Simulation summary

hydroxylated monoclinic HfO₂(1̄11) with 2.3×10¹⁴ cm⁻² terminal and 2.3×10¹⁴ cm⁻² bridging OH groups, reaction O-H* + Fe(iPr-amd)2 → O-Fe(iPr-amd)* + HiPr-amd (first ligand exchange; iPr-amd = N,N'-diisopropylacetamidinato), 1.31 nm² surface cell
functional: transition-state theory on ωB97M-V//r²SCAN+rVV10
remark: r2SCAN+rVV10 missed its lab check on barriers; crowded by its periodic images; the products lie above the transition state
log10 of the surface reaction rate constant in s⁻¹, starting from the adsorbed state, at 100 °C: 5.7
log10 of the surface reaction rate constant in s⁻¹, starting from the adsorbed state, at 200 °C: 7.2
log10 of the surface reaction rate constant in s⁻¹, starting from the adsorbed state, at 300 °C: 8.3
log10 of the surface reaction rate constant in s⁻¹, starting from the adsorbed state, at 400 °C: 9.0

wurtzite gallium nitride, pair made of beryllium incorporated on the gallium sublattice and manganese incorporated on the gallium sublattice, charge -1, spin 2, about Cs symmetry, nucleus: Ga with 4 N at 1.93 to 1.95 Å, 3.19 Å from the atom with the most spin, mean of 2 alike
functional: PBEsol on HSE06 geometries
remark: the isotropic part lacks core polarization
⁶⁹Ga isotropic hyperfine coupling: 15.1 MHz
dipolar hyperfine coupling T(⁶⁹Ga) (A∥ = A_iso + 2T): 0.86 MHz